Calculated properties

| Compound | Symmetry | Functional | ΔEf [eV/atom] |
|---|---|---|---|
| Sc₆Rh₂Al | Immm, no. 71 | r2SCAN meta-GGA | -0.6 |
| Sc₄V₂₃PtGe₂₄ | C2, no. 5 | r2SCAN meta-GGA | -0.5 |
| Tl₂AgNbS₄ | Fddd, no. 70 | r2SCAN+rVV10 | -0.7 |
| Zn2HfO4 | P4122 | HSE06 hybrid DFT | -2.4 |
| Sc₃Mg₄Al | P4mm, no. 99 | r2SCAN meta-GGA | -0.1 |
| InNbO3 | C2/m | r2SCAN meta-GGA | -2.3 |
| TiCoPt | Cmcm | r2SCAN meta-GGA | -0.6 |
| Ta₆C₃N | R3, no. 146 | r2SCAN meta-GGA | -0.8 |
| Co3Ge2 | R-3m | r2SCAN meta-GGA | 0.0 |
| MnZr₃S₈ | R-3m, no. 166 | r2SCAN+rVV10 | -1.5 |
| SrAu2Se2 | I41/amd | r2SCAN meta-GGA | -1.0 |
| CdZn₄Se₅ | I-4, no. 82 | r2SCAN+rVV10 | -0.8 |